Computed values

Formula; Symmetry; Theory; Bulk modulus [GPa]
BiSb₃Te₃; R3m; r²SCAN+rVV10; 34
Mg₃₀CuCaO₃₂; P4/mmm; r²SCAN+U; 165
Sc2Mo; Cmcm; r2SCAN meta-GGA; 72
RuScGe; P6̄2m; r2SCAN meta-GGA; 160
MgGd₃O; Pm3̄m; r2SCAN meta-GGA; 68
SnAsS; P1̄; r²SCAN+rVV10; 24
CaHfS₃ (calcium hafnium sulfide); Pnma; r2SCAN meta-GGA; 78
SrBiO3; P21/c; r2SCAN meta-GGA; 122